crystal; system; method; remark; result
rutile TiO2 with 1 Ti replaced by Hf in a supercell of 8 formula units; (101) film clamped to the lattice of SnO2, space group P1; GGA-PBEsol; "not checked against measurements; for one orientation of the dopants"; "total-energy difference (strained minus stress-free cell) 78.6 meV per formula unit; average in-plane stress (tensile positive) 8.6 GPa; imposed in-plane lattice strain via the basal cell edge (+ = tensile) 2.98 %; c-parameter misfit strain imposed on the film plane (+ tensile, − compressive) 7.89 %"
the gas-phase dissociative electron attachment e⁻ + HfCl2I → HfCl2 + I⁻; -; PBE0-D3(BJ)//ωB97X-D3(BJ); not checked against measurements; thermochemical threshold at 0 K 0.79 eV